{"compound": "the gas-phase dissociative ionization e⁻ + TaCl3(OEt) → TaCl2(OEt)⁺ + Cl + 2 e⁻", "method": "CCSD(T)//ωB97X-D3(BJ)", "remark": "not checked against measurements", "thermochemical threshold E_th(0 K) [eV]": 10.99}
{"compound": "gas-phase dissociative ionization e⁻ + BMe2(CH2SiMe3) → BMe(CH2SiMe3)⁺ + CH3 + 2 e⁻", "method": "ωB97M-V//ωB97X-D3(BJ)", "remark": "not checked against measurements", "thermochemical threshold E_th(0 K) [eV]": 9.77}
{"compound": "gas-phase dissociative electron attachment e⁻ + TeMe(NHtBu) → TeMe + NHtBu⁻", "method": "CCSD(T)//ωB97X-D3(BJ)", "remark": "not checked against measurements", "thermochemical threshold E_th(0 K) [eV]": 1.25}
{"compound": "gas-phase dissociative ionization e⁻ + HfEt(NMe2) → HfEt + NMe2⁺ (rearranged) + 2 e⁻", "method": "B2GP-PLYP-D3(BJ)//ωB97X-D3(BJ)", "remark": "not checked against measurements; the spin-orbit correction may lower a closed shell slightly too much", "thermochemical threshold E_th(0 K) [eV]": 9.85}
{"compound": "gas-phase ion-pair formation e⁻ + MnEt(CO)4 → MnEt(CO)3⁻ + CO⁺ + e⁻", "method": "r2SCAN-D4//ωB97X-D3(BJ)", "remark": "not checked against measurements; the double hybrid and the other functionals disagree", "thermochemical threshold E_th(0 K) [eV]": 13.72}
{"compound": "the gas-phase dissociative electron attachment e⁻ + Sc(tBu)Cl2 → Sc(tBu)Cl⁻ (rearranged) + Cl", "method": "PBE0-D3(BJ)//ωB97X-D3(BJ)", "remark": "not checked against measurements", "thermochemical threshold E_th(0 K) [eV]": 4.44}
{"compound": "gas-phase dissociative ionization e⁻ + BMe2(tBu) → BMe(tBu) + CH3⁺ + 2 e⁻", "method": "PBE0-D3(BJ)//ωB97X-D3(BJ)", "remark": "not checked against measurements", "thermochemical threshold E_th(0 K) [eV]": 14.27}
{"compound": "the gas-phase dissociative ionization e⁻ + SbCl2(NEt2) → SbCl2 + NEt2⁺ (rearranged) + 2 e⁻", "method": "r2SCAN-D4//ωB97X-D3(BJ)", "remark": "not checked against measurements", "thermochemical threshold E_th(0 K) [eV]": 7.41}
{"compound": "gas-phase DEA channel SbCl₃(py) + e⁻ → Cl⁻ + SbCl₂(py)", "system": "py: pyridine", "method": "ωB97M-V//ωB97X-D3(BJ)", "remark": "not checked against measurements", "thermochemical threshold E_th(0 K) [eV]": -0.13}
{"compound": "gas-phase dissociative ionization e⁻ + Sn(NMe2)2 → Sn(NMe2) + NMe2⁺ (rearranged) + 2 e⁻", "method": "B2GP-PLYP-D3(BJ)//ωB97X-D3(BJ)", "remark": "not checked against measurements", "thermochemical threshold E_th(0 K) [eV]": 8.30}
{"compound": "the gas-phase dissociative electron attachment e⁻ + Se(NH2)(OtBu) → Se(OtBu)⁻ + NH2", "method": "B2GP-PLYP-D3(BJ)//ωB97X-D3(BJ)", "remark": "not checked against measurements", "thermochemical threshold E_th(0 K) [eV]": 0.76}
{"compound": "the gas-phase ion-pair formation e⁻ + Cr(CO)4(NMe3) → Cr(CO)3(NMe3)⁻ + CO⁺ + e⁻", "method": "B2GP-PLYP-D3(BJ)//ωB97X-D3(BJ)", "remark": "not checked against measurements; the double hybrid and the other functionals disagree; spin-contaminated", "thermochemical threshold E_th(0 K) [eV]": 16.27}
{"compound": "gas-phase dissociative ionization e⁻ + Sc(NHMe)3 → Sc(NHMe)2 + NHMe⁺ (rearranged) + 2 e⁻", "method": "ωB97M-V//ωB97X-D3(BJ)", "remark": "not checked against measurements", "thermochemical threshold E_th(0 K) [eV]": 9.95}
{"compound": "the gas-phase ion-pair formation e⁻ + Hf(NHtBu)(OMe)3 → Hf(NHtBu)(OMe)2⁺ (rearranged) + OCH3⁻ + e⁻", "method": "PBE0-D3(BJ)//ωB97X-D3(BJ)", "remark": "not checked against measurements", "thermochemical threshold E_th(0 K) [eV]": 9.05}
{"compound": "gas-phase dissociative ionization e⁻ + AsH(NEtMe)2 → As(NEtMe)2⁺ + H + 2 e⁻", "method": "PBE0-D3(BJ)//ωB97X-D3(BJ)", "remark": "not checked against measurements", "thermochemical threshold E_th(0 K) [eV]": 8.46}
{"compound": "gas-phase ion-pair formation e⁻ + Ti(NMe2)(OH) → Ti(OH)⁻ + NMe2⁺ (rearranged) + e⁻", "method": "PBE0-D3(BJ)//ωB97X-D3(BJ)", "remark": "not checked against measurements", "thermochemical threshold E_th(0 K) [eV]": 8.74}
{"compound": "reaction W(CO)₄(py)(g) + e⁻ → W(CO)₄⁻(g) + C5H5N(g)", "system": "py: pyridine", "method": "B2GP-PLYP-D3(BJ)//ωB97X-D3(BJ)", "remark": "not checked against measurements", "thermochemical threshold E_th(0 K) [eV]": -0.03}
{"compound": "gas-phase dissociative ionization e⁻ + MnCp(CO)(PF3) → MnCp(PF3) + CO⁺ + 2 e⁻", "method": "B2GP-PLYP-D3(BJ)//ωB97X-D3(BJ)", "remark": "not checked against measurements; a ground state's spin is unsure; spin-contaminated", "thermochemical threshold E_th(0 K) [eV]": 15.85}
{"compound": "gas-phase ion-pair formation e⁻ + Zr(NCO)(NMe2)3 → Zr(NMe2)3⁺ + NCO⁻ + e⁻", "method": "r2SCAN-D4//ωB97X-D3(BJ)", "remark": "not checked against measurements", "thermochemical threshold E_th(0 K) [eV]": 7.10}
{"compound": "gas-phase dissociative electron attachment e⁻ + InCl(NMe3) → In(NMe3)⁻ (as loosely held pieces) + Cl", "method": "ωB97M-V//ωB97X-D3(BJ)", "remark": "not checked against measurements", "thermochemical threshold E_th(0 K) [eV]": 4.62}
{"compound": "the gas-phase dissociative ionization e⁻ + Te(tBu)Cl → Te(tBu)⁺ + Cl + 2 e⁻", "method": "B2GP-PLYP-D3(BJ)//ωB97X-D3(BJ)", "remark": "not checked against measurements", "thermochemical threshold E_th(0 K) [eV]": 10.58}
{"compound": "the gas-phase dissociative ionization e⁻ + SiEt(NMe2)2 → SiEt(NMe2) + NMe2⁺ (rearranged) + 2 e⁻", "method": "PBE0-D3(BJ)//ωB97X-D3(BJ)", "remark": "not checked against measurements", "thermochemical threshold E_th(0 K) [eV]": 8.18}
{"compound": "gas-phase ion-pair formation e⁻ + SiCl2(NMe2)2 → SiCl2(NMe2)⁻ + NMe2⁺ (rearranged) + e⁻", "method": "CCSD(T)//ωB97X-D3(BJ)", "remark": "not checked against measurements", "thermochemical threshold E_th(0 K) [eV]": 7.71}
{"compound": "gas-phase dissociative ionization e⁻ + 4-MeOC6H4NH2 → C6H6N⁺ (SMILES Nc1cc[c]cc1) + OCH3 + 2 e⁻", "system": "parent molecule: 4-methoxyaniline", "method": "CCSD(T)//ωB97X-D3(BJ)", "thermochemical threshold E_th(0 K) [eV]": 12.01}